{"compound": "a-SiO2 with OH coverage of 4.1 nm⁻²", "system": "C atom (in a molecule with no bond to the surface; bonded to 3 H and Si; one of 6 alike) of intact adsorbed SiMe3(NHSiMe3), coverage 0.69 per nm²", "method": "r2SCAN ΔSCF on r2SCAN+rVV10 geometries", "remark": "its lab check passed, but had no case like this; one small patch, and a learned potential made the glass; the surface is metastable, as it has a lower form", "core-level C 1s binding energy (from the vacuum level of the adsorbate-free surface, calibrated to one measured line) [eV]": 289.36}
{"compound": "adsorbate-free Ru(0001)", "system": "C atom (bonded to 3 H and C) of intact adsorbed EtCOOH, coverage 0.99 per nm²", "method": "PBEsol ΔSCF on r2SCAN+rVV10 geometries", "remark": "its lab check passed, but had no case like this; the hole is probably overscreened in this small cell", "core-level C 1s binding energy (from the Fermi level, calibrated to one measured line) [eV]": 285.36}
{"compound": "a-HfO2 with OH coverage of 6.7 nm⁻²", "system": "C atom (bonded to 2 C and N) of intact adsorbed aniline, coverage 0.84 per nm²", "method": "PBEsol ΔSCF on r2SCAN+rVV10 geometries", "remark": "its lab check passed, but had no case like this; one small patch, and a learned potential made the glass", "core-level C 1s binding energy (from the vacuum level of the adsorbate-free surface, calibrated to one measured line) [eV]": 290.54}
{"compound": "adsorbate-free (111) surface of CoSi2 with Si/Co/Si as its top three atomic layers", "system": "C atom (bonded to H and 2 C, and to Si of the surface) of intact adsorbed acetylacetone (enol), coverage 0.91 per nm²", "method": "PBEsol ΔSCF on r2SCAN+rVV10 geometries", "remark": "its lab check passed, but had no case like this", "core-level C 1s binding energy (from the Fermi level, calibrated to one measured line) [eV]": 284.56}
{"compound": "adsorbate-free Mo(110)", "system": "C atom (in C6H18HfN3; bonded to 3 H and N; C-N 1.45 Å) of the adsorbed product of the step Hf(NMe2)4 → Hf(NMe2)3* + NMe2*, coverage 0.89 per nm²", "method": "PBEsol ΔSCF on r2SCAN+rVV10 geometries", "remark": "its lab check passed, but had no case like this; the product may have lower forms; the hole is probably overscreened in this small cell; a charge-transfer final state, so the main line may lie higher", "core-level C 1s binding energy (from the Fermi level, calibrated to one measured line) [eV]": 285.80}
{"compound": "clean C54 TiSi2(001) surface", "system": "C atom (bonded to 2 O and C, and to Si of the surface) of intact adsorbed EtCOOH, coverage 0.64 per nm²", "method": "r2SCAN ΔSCF on r2SCAN+rVV10 geometries", "remark": "its lab check passed, but had no case like this; the thin slab distorts; the surface is metastable, as it has a lower form; a bond of the surface opens", "core-level C 1s binding energy (from the Fermi level, calibrated to one measured line) [eV]": 287.22}
{"compound": "Ir(111), with a quarter layer of O in fcc hollows (2×2)", "system": "C atom (in C5H4N; bonded to H, N and C) of reacted pyridine (split into C5H4N (on Ir and O) and H (on Ir)), coverage 0.98 per nm²", "method": "PBEsol ΔSCF on r2SCAN+rVV10 geometries", "remark": "its lab check passed, but had no case like this; other products may be lower", "core-level C 1s binding energy (from the Fermi level, calibrated to one measured line) [eV]": 284.67}
{"compound": "clean surface of InGaZnO4 in the amorphous phase", "system": "C atom (bonded to 3 H and Ga, and to Zn of the surface) of intact adsorbed GaMe3, coverage 0.86 per nm²", "method": "HSE06 ΔSCF on r2SCAN+rVV10 geometries", "remark": "its lab check passed, but had no case like this; one small patch, and a learned potential made the glass; at best metastable, as a reacted form is lower", "core-level C 1s binding energy (from the vacuum level of the adsorbate-free surface, calibrated to one measured line) [eV]": 289.61}
{"compound": "Si(100)-(2×1) with one OH and one H coadsorbed on each dimer in a non-alternating arrangement along the row", "system": "C atom (in C2HF3O2; bonded to 2 O and C, and to Si of the surface) of reacted CF3COOH (inserted into a surface Si-Si bond), coverage 0.85 per nm²", "method": "HSE06 ΔSCF on r2SCAN+rVV10 geometries", "remark": "other products may be lower", "core-level C 1s binding energy (from the vacuum level of the adsorbate-free surface, calibrated to one measured line) [eV]": 292.44}
{"compound": "clean (110) surface of RuAl", "system": "C atom (bonded to H and 2 C, and to Ru of the surface; one of 2 alike) of intact adsorbed CoCp2, coverage 1.00 per nm²", "method": "RPBE ΔSCF on r2SCAN+rVV10 geometries", "remark": "its lab check passed, but had no case like this; partly dissociated, with a bond stretched by over 18%; at best metastable, as a reacted form is lower", "core-level C 1s binding energy (from the Fermi level, calibrated to one measured line) [eV]": 283.96}
{"compound": "amorphous Si3N4 with 4.3 NH2 and 4.3 NH per nm²", "system": "C atom (bonded to 3 H and Al; one of 2 alike) of intact adsorbed AlMe2(OiPr), coverage 0.86 per nm²", "method": "HSE06 ΔSCF on r2SCAN+rVV10 geometries", "remark": "its lab check passed, but had no case like this; one small patch, and a learned potential made the glass; the surface is metastable, as it has a lower form", "core-level C 1s binding energy (from the vacuum level of the adsorbate-free surface, calibrated to one measured line) [eV]": 287.45}
{"compound": "clean (100) surface of TiN", "system": "C atom (bonded to 2 C, and to Ti of the surface; one of 2 alike) of intact adsorbed 3-hexyne, coverage 0.86 per nm²", "method": "RPBE ΔSCF on r2SCAN+rVV10 geometries", "remark": "its lab check passed, but had no case like this; a bond of the surface opens", "core-level C 1s binding energy (from the Fermi level, calibrated to one measured line) [eV]": 283.14}